Computed values

1. trigonal Ga3AlN3As in P3m1, neutral point defect V_N (site 3 of 3), 32-atom supercell, referenced to the pure elements: PBE formation energy 1.1 eV